Simulation summary

Crystal	System	Method	Remark	Result
bare β-Si3N4 (0001) surface	O atom (bonded to C and Al, and to Si of the surface) of intact adsorbed AlMe2(OiPr), coverage = 0.67/nm2	r2SCAN+rVV10	the surface is metastable, as it has a lower form; at best metastable, as a reacted form is lower	O–C bond length 1.49 Å; O–Al bond length 1.90 Å; O(adsorbate)-Si(surface) bond distance 1.72 Å; height above the topmost non-hydrogen atom of the adsorbate-free surface 1.3 Å
bare Si(111), with adatoms and rest atoms (2×2)	O atom (in C2H4O2; bonded to C, and to Si of the surface) of reacted acetic acid (inserted into a surface Si-Si bond), coverage 0.65 per nm²	r2SCAN+rVV10	the real surface's full reconstruction is left out; other products may be lower	O–C bond length 1.46 Å; O(adsorbate)-Si(surface) bond distance 1.62 Å; height above the topmost non-hydrogen atom of the adsorbate-free surface 1.0 Å
bare Ir(111) slab	O atom (bonded to C and Ti, and to Ir of the surface; one of 3 alike) of intact adsorbed Ti(OiPr)4, coverage = 0.63/nm2	r2SCAN+rVV10	-	O–C bond length 1.44 Å; O–Ti bond length 1.87 Å; O(adsorbate)-Ir(surface) bond distance 2.18 Å; height above the topmost non-hydrogen atom of the adsorbate-free surface 2.3 Å
amorphous Si2N2O with surface densities of 1.7 NH2, 3.4 OH and 3.4 NH per nm²	O atom (bonded to C, and to Si of the surface; accepting an H bond from O) of intact adsorbed butanal, coverage = 0.85/nm2	r2SCAN+rVV10	one small patch, and a learned potential made the glass; the surface is metastable, as it has a lower form	O–C bond length 1.42 Å; O(adsorbate)-Si(surface) bond distance 1.70 Å; H···A hydrogen-bond length (accepted from O) 1.94 Å; height above the topmost non-hydrogen atom of the adsorbate-free surface -0.4 Å